When In2 N5 Sc3 (I4/mmm) (-3% biaxial strain in the (001) plane) is calculated with PBE0, the calculated minimum direct band gap is 2.048 eV.
We ran HSE06@PBE on Mg1 Se2 Sr1 (R-3m) (-2.25% biaxial strain in the (0001) plane, other dimensions held) and found that its calculated minimum direct band gap is 3.603 eV.
When Ge5 Si3 Sn2 (C2) (-2% uniaxial strain along [100]) is calculated with PBE, the calculated minimum direct band gap is 0.655 eV.
When B1 N2 Na3 (P2$_1$/c) is calculated with revTPSS, the calculated minimum direct band gap is 1.972 eV.